First-principles data

We ran PBEsol on r²SCAN geometries on interstitial Ir in a-SiCN:H with 21 at.% H (defect charge +1, ensemble average over cells) (remark: not checked against measurements; the glass is a bond-switching model; a saddle is unconfirmed; the guest binds to a flaw of the glass in some cells; a lower path may be missing) and found that its barrier to migrate 10 Å from its lowest site is 5.56 eV. When an interstitial Ga atom in Si-rich hydrogenated amorphous silicon nitride (a-SiN:H) containing 13 at.% H (defect charge +1, ensemble average over cells) is calculated with PBEsol on r²SCAN geometries (remark: not checked against measurements; the glass is a bond-switching model), the barrier to migrate 10 Å from its lowest site is 1.55 eV.